First-principles data

r²SCAN+rVV10 gives a freestanding Hf0.5Zr0.5O2 membrane with (100) faces and 6 cation layers, derived from the polar oIII polymorph (Pca2_1) (polar axis c, Hf and Zr in alternate planes, in-plane lattice relaxed, with areas as cut, bare, faces named by its polarization as cut) (remark: not checked against measurements; the film left that phase as it relaxed, and what it became depends on the search) a higher principal in-plane strain relative to the bulk lattice, positive if tensile of 8.37 %.